First-principles data

compound & space group & functional & ΔE$_{mix}$ vs. R3m GeTe and R3m GeSe [meV per atom] \\
\hline
Ge2TeSe & Pm & DFT (LDA) & 27.64 \\